Computed values

α-quartz SiO₂(0001) with 9.7 OH per nm² before adsorption, all in geminal Si(OH)2 pairs, after taking up 5.6 HCl per nm², removal of one surface atom as SiCl4(g), 1.44 nm² surface cell / RPBE//r2SCAN+rVV10 (remark: not checked against measurements; an upper bound) / removal energy (at the easiest site found, with any ligands taken from the surface): 1.87 eV
amorphous InGaZnO₄ surface at a coverage of 6.9 OH per nm², In atom (bonded to 3 C, and to O of the surface) of intact adsorbed InEt3, surface concentration Γ = 0.86 nm⁻² / PBEsol ΔSCF on r2SCAN+rVV10 geometries (remark: its lab check passed, but had no case like this; one small patch, and a learned potential made the glass; the surface is metastable, as it has a lower form) / core-level In 3d5/2 binding-energy shift (relative to the substrate's own line): -0.55 eV
polar o-phase (Pca21) HfO₂ (101) film with 8 layers of metal ions and vacuum on both sides, polarization along c, 1 OH⁻ adsorbed on the positive surface and 1 H⁺ on the negative surface per 36 Å² cell / r2SCAN on r2SCAN+rVV10 geometries (remark: not checked against measurements) / surface energy (mean of both faces, relative to the crystal and free H2O at 0 K): 1.33 J/m2 / energy relative to the bulk monoclinic (P21/c) phase and free H2O at 0 K: 440.9 meV per cation / energy of the crystal that it was cut from relative to the bulk monoclinic (P21/c) phase: 61.7 meV per cation / energy change from the bare film (per pair of charges put on the faces, taking up H2O, negative if favorable): -3.466 eV